Formula, Symmetry, System, Functional, Remark, Result
O-enriched TiN(001)/monoclinic HfO₂(010)/TiN(001) heterostructure (O excess of 3.7 nm⁻²), -, "Ti atom (bonded to 1 O at 1.95 Å, 4 N at 2.04 to 2.26 Å and 1 C at 2.08 Å; bonded to the added C; in the electrode's outer plane) at C on N's site (in the electrode's outer plane) in a stack", r2SCAN ΔSCF, atoms' shifts narrowly missed their lab check; one small model of the interface, core-level Ti 2p binding-energy shift (relative to the same atom without the defect) -0.11 eV
o-Hf₀.₅Zr₀.₅O₂ layer with TiN(111) contacts on both sides and a surplus of 5.6 O atoms per nm², -, "Ti atom (bonded to 3 N at 2.08 to 2.12 Å, 1 H at 2.14 Å and 3 O at 2.20 to 2.44 Å; bonded to the added H; in the electrode's outer plane that the polarization points away from) at interstitial H (2.2 Å into the orthorhombic Hf0.5Zr0.5O2 from the electrode's outer plane that the polarization points away from) in a stack", LAK ΔSCF on r2SCAN geometries, atoms' shifts narrowly missed their lab check; one small model of the interface; the oxide has a head-to-head domain wall, core-level Ti 2p binding-energy shift (relative to the same atom without the defect) 0.04 eV
rutile (TiO₂), -, "O vacancy, charge +2, atom: Ti with 5 O at 1.78 to 1.93 Å, 2.3 Å from the defect", HSE06 ΔSCF on r2SCAN geometries, "such values missed their lab check, which had only other elements", core-level Ti 2p binding-energy shift (relative to the perfect crystal) -0.36 eV
tetragonal SrTiO3, I4/mcm, "vacancy of O, charge +2, on the O site with 2 Ti at 1.96 Å and 4 Sr at 2.76 Å, atom: Ti with 5 O at 1.78 to 1.94 Å, 2.1 Å from the defect", PBEsol ΔSCF on r2SCAN geometries, "such values missed their lab check, which had only other elements", core-level Ti 2p binding-energy shift (relative to the perfect crystal) -0.22 eV